When Ti<sub>2</sub>NbN<sub>3</sub> (space group P-3m1, No. 164) is calculated with GGA-PBE (remark: doubtful: it includes the strain energy of another functional's geometry), the formation energy is -1.49 eV/atom.